First-principles data

1. CdRhSi2 (P4/nmm, No. 129), cell parameters taken from ZnRhSi2: DFT-r2SCAN calculated band gap 0.00 eV
2. RhSbTe (Pmn21, No. 31): LAK formation energy -0.51 eV per atom